Relaxed structures from a DFT study of Zr on Sc's site in ScAl7N8 (Cm)

They can include metastable forms and reference structures, such as a clean host or a free molecule. Learned potentials proposed many of the starting structures, and made any amorphous part.

A periodic cell (Al28N32Sc3Zr, charge -2, atomic moments summing to 1.5 μB), relaxed in r2SCAN with forces of up to 0.22 eV/Å left:
64
Lattice="-5.0116 6.3218 5.4805 5.0116 6.3218 -5.4805 -5.0257 6.3218 -5.484" pbc="T T T"
Al 0.038 11.048 -8.216
N -0.638 9.48 -7.438
Al -2.516 9.485 -7.331
Al -2.416 12.656 -7.33
N -0.504 12.651 -7.278
N -2.98 6.314 -5.459
Al 0.018 6.321 -5.475
Zr 4.735 6.442 -5.532
Al -4.961 9.411 -5.513
N -2.992 9.501 -5.474
Sc -0.016 9.451 -5.505
N 2.048 9.485 -5.477
Sc -4.991 12.624 -5.499
N -2.915 12.648 -5.49
Al -4.965 15.789 -5.462
N -3.024 15.794 -5.465
N -0.604 7.798 -4.494
Al -2.51 7.872 -4.547
Al 2.613 7.915 -4.546
N -5.592 10.979 -4.518
Al -2.448 11.075 -4.541
N -0.568 11.122 -4.533
Al -2.437 14.212 -4.532
N -5.599 14.289 -4.524
N -5.572 17.214 -4.469
N -5.594 8.187 -4.295
Al 0.029 4.813 -2.757
Al 0.055 11.035 -2.776
Al -5.011 14.241 -2.758
N -3.112 14.251 -2.752
N -3.079 4.728 -2.707
N 1.942 4.769 -2.723
N -3.055 7.924 -2.695
Al 0.031 7.888 -2.746
N 1.932 7.894 -2.721
Al -5.007 11.036 -2.745
N -3.106 11.037 -2.743
Al -4.953 7.961 -2.645
N -0.695 12.546 -2.127
N -0.536 3.275 -1.88
N -0.627 6.349 -1.936
Al -2.528 12.657 -1.882
Al -2.421 3.141 -1.81
Al -2.503 6.319 -1.834
Al -7.509 9.48 -1.836
N -5.633 9.519 -1.846
Al -2.428 9.502 -1.818
N -0.512 9.472 -1.832
N -5.565 12.65 -1.841
Al -7.503 12.654 -1.792
N -3.027 6.317 0.022
N -2.924 9.487 0.006
N -3.053 12.609 -0.014
Al -4.976 6.325 0.059
Sc -4.998 9.507 0.069
Al -2.441 4.714 0.938
Al -2.452 7.91 0.939
Al -7.518 11.096 0.945
N -5.572 7.818 1.026
Al -2.417 11.061 0.957
N -5.625 11.19 0.987
N -3.048 7.897 2.74
N -3.055 4.744 2.753
Al -4.975 7.883 2.876

A periodic cell (Al28N32Sc3Zr, charge -3), relaxed in DD-RSH-CAM with forces of up to 0.12 eV/Å left:
64
Lattice="-5.0116 6.3218 5.4805 5.0116 6.3218 -5.4805 -5.0257 6.3218 -5.484" pbc="T T T"
Al 0.066 11.14 -8.274
N -0.568 9.506 -7.522
Al -2.44 9.52 -7.377
Al -2.44 12.665 -7.279
N -0.54 12.645 -7.211
Sc -0.249 9.518 -5.498
N 1.866 9.507 -5.506
N -2.667 9.644 -5.527
Sc -5.007 12.575 -5.47
Al -4.918 9.269 -5.413
N -2.949 12.677 -5.44
Al -4.97 15.822 -5.446
N -3.008 15.788 -5.448
Zr -4.968 6.592 -5.316
Al -2.684 7.919 -4.556
N -0.564 7.797 -4.477
Al 2.202 7.9 -4.528
N -5.578 10.877 -4.519
Al -2.381 11.152 -4.504
Al -2.426 14.218 -4.501
N -5.567 14.284 -4.538
N -5.622 17.287 -4.53
N -0.517 11.219 -4.415
Al -4.913 7.856 -2.863
Al -4.976 10.99 -2.759
Al -4.962 14.25 -2.769
N -3.044 4.73 -2.717
Al 0.027 4.749 -2.721
N 1.944 4.783 -2.732
Al -0.061 7.885 -2.697
N -3.068 11.049 -2.721
Al 0.061 11.109 -2.676
N -3.064 14.234 -2.713
N 1.821 7.879 -2.633
N -2.948 7.95 -2.582
N -0.615 6.293 -1.901
N -5.61 9.438 -1.939
Al -7.421 12.632 -1.861
N -5.52 12.631 -1.898
N -0.651 12.625 -1.9
Al -2.471 3.17 -1.782
N -0.561 3.208 -1.81
Al -2.488 6.32 -1.821
Al -7.504 9.45 -1.849
Al -2.4 9.511 -1.78
N -0.505 9.516 -1.792
Al -2.52 12.636 -1.808
N -7.779 12.555 -0.063
N -2.986 6.302 0.047
Sc -4.996 9.454 -0.003
N -2.938 9.489 0.031
Al -5.112 12.617 0.01
N -3.173 12.592 -0.013
Al -4.941 6.343 0.083
Al -2.466 4.646 0.928
Al -2.423 7.915 0.935
Al -2.464 11.079 0.932
Al -7.449 11.061 0.955
N -5.576 11.101 1.001
N -1.047 1.678 1.084
N -5.554 7.832 1.056
N -3.016 7.901 2.735
N -3.041 4.729 2.751
Al -4.943 7.893 2.893
